According to r²SCAN+rVV10, monoclinic K2PaNp2Se6 (C2/m) has a ΔE_f of -1.75 eV atom⁻¹. According to DFT (r2SCAN), cubic UMn2 (Fd-3m) has a D(E_F) with spin-orbit interaction of 1.10 per eV per atom. According to DFT (r2SCAN), La6RuIn2 (P-62m) has a crystallographic density D_x of 6.74 g cm⁻³. At the DFT (r2SCAN) level, orthorhombic Y5GeSe4 (Immm) shows a B_0 of 79 GPa. According to hybrid DFT (HSE06), CsFeBr4 (Pnma) has a largest magnitude of the magnetisation integrated over one Fe-centred atomic sphere of 3.92 μ_B and a largest magnitude of the magnetisation integrated over one Br-centred atomic sphere of 0.13 μ_B. According to r²SCAN+rVV10, BaHfCl6 (C2/c) has a Bader partial charge averaged over Ba sites of 1.63 e, a Bader partial charge averaged over Hf sites of 2.49 e and a Bader partial charge averaged over Cl sites of -0.69 e. According to DFT (r2SCAN), orthorhombic LiMo2O5(AsO4) (Pmmn) has a modulus of the molybdenum nuclear quadrupole coupling e²Qq/h of 3.95 MHz, a highest Mo NQR frequency of 1.18 MHz, a V_zz(As) of -5.47 ×10²¹ V/m², an EFG asymmetry parameter η at the As site of 0.92, a modulus of the arsenic nuclear quadrupole coupling e²Qq/h of 41.1 MHz and a highest As NQR frequency of 23.3 MHz. According to DFT (r2SCAN), Hf4BCS2 (P2/m) has an unscreened intraband plasma energy of 4.37 eV, a smallest principal Drude plasma energy ħω_p of 2.41 eV, an energy of the lowest-lying plasmon of 21.06 eV, an opaque-surface solar absorptance α_sol of 49 %, a daylight transmission at 10 nm thickness of 51 % and an energy width ΔE of the hyperbolic window of 0.84 eV. According to DFT (r2SCAN), orthorhombic Cr2Rh5Ir (Pbam) has a Cr-site μ_spin magnitude (incl. SOC) of 2.78 μ_B. According to DFT (r2SCAN), monoclinic Ba5Zn (C2/m) has a worst-axis ρ_0λ of 60.3 ×10⁻¹⁶ Ω m² and a spin polarization of the current of 4 %. At the DFT (r2SCAN) level, monoclinic Y2Mg3Ag2 (C2/m) shows an energy width ΔE of the hyperbolic window of 0.00 eV and an average interband ε₂ between 800 and 2500 nm of 40. According to DFT (r2SCAN), cubic LaAg2In (Fm-3m) has an unscreened intraband plasma energy of 4.21 eV, an energy of the lowest-lying plasmon of 11.38 eV, a negative of the ratio of the real to the imaginary part of the permittivity at 633 nm of 0.81, an opaque-surface solar absorptance α_sol of 41 %, a daylight transmission at 10 nm thickness of 40 % and an average interband ε₂ between 800 and 2500 nm of 34. According to DFT (r2SCAN), CaPd2Ge (Pnma) has a real part of the relative permittivity at 633 nm of 2.9 and an Im(ε) at 633 nm of 15. At the DFT (r2SCAN) level, ZrPd5Au6 (Cmmm) shows a Bader partial charge averaged over Zr sites of 1.92 e, a Bader partial charge averaged over Pd sites of -0.06 e and a Bader partial charge averaged over Au sites of -0.27 e. According to DFT (r2SCAN), tetragonal La2PdPt3Si4 (P-4m2) (remark: metallic, and in good metals electrons carry most of the heat) has a bulk/shear modulus ratio of 2.45, a v_l of 4.83 km s⁻¹, a transverse acoustic velocity of 2.48 km s⁻¹, an average elastic wave velocity v_m of 2.78 km s⁻¹, a Debye temp. of 314 K and a minimum lattice thermal conductivity of 0.78 W/m·K. According to GW (G0W0 from r²SCAN), cubic ordered Mg0.75Hg0.25Se (P-43m) has a computed smallest direct gap of 2.94 eV, a Z(VBM) of 0.77, a quasi-particle pole strength at the conduction band bottom of 0.80, a computed E_g (with SOC) of 2.83 eV and a computed direct gap E_g,dir with spin-orbit coupling included of 2.83 eV. At the DFT (r2SCAN) level, K3AcNb2O8 (P-3m1) shows an n-type DOS effective mass of 0.58 m_e, an effective conduction band density of states (300 K) of 1.1e+19 cm⁻³, a splitting between the lowest and second-lowest conduction bands of 0.32 eV, a hole effective mass of 7.6 m_e, a hole density-of-states effective mass of 13 m_e and an effective valence band density of states (300 K) of 1.2e+21 cm⁻³. At the DFT (r2SCAN) level, hexagonal Pd6Ag2Ge (P-62m) shows a number of 4p electrons per germanium atom in filled states of 2.5 and a band center ε_4p − E_F of occupied Ge states of -4.81 eV. According to DFT (r2SCAN), triclinic Fe2Rh7Pt2 (P-1) has a minimum iron–rhodium bond distance d_min of 2.62 Å, a minimum iron–platinum bond distance d_min of 2.65 Å and a minimum rhodium–platinum bond distance d_min of 2.65 Å. At the DFT (r2SCAN) level, cubic La4CuGa12 (Im-3m) shows a ΔE_f of -0.53 eV atom⁻¹. At the r²SCAN+rVV10 level, monoclinic C16H12O5Zn (P2/c) shows a ⟨V_Bader⟩(Zn) of 9.9 Å³, a ⟨V_Bader⟩(H) of 5.6 Å³, a ⟨V_Bader⟩(C) of 10.3 Å³ and a ⟨V_Bader⟩(O) of 16.0 Å³. At the r²SCAN+SOC level, n-decane (C10H22) shows a VB spin splitting of 0.00 meV, a linear spin-splitting coefficient for holes of 0.00 eV Å, a SOC-induced conduction-band spin splitting of 0.00 meV and a conduction-band spin-splitting constant α of 0.00 eV Å. At the DFT (r2SCAN) level, TlCuAlF6 (C2) shows a magnetization of 0.084 T. According to DFT (r2SCAN), orthorhombic V4Ru3Ir (Pmmm) has an Im ε_inter at ħω = 0.5 eV of 56, an Im ε_inter at ħω = 0.75 eV of 35, an Im ε_inter at ħω = 1 eV of 30, an Im ε_inter at ħω = 1.25 eV of 31, an Im ε_inter at ħω = 1.5 eV of 30 and an Im ε_inter at ħω = 2 eV of 31.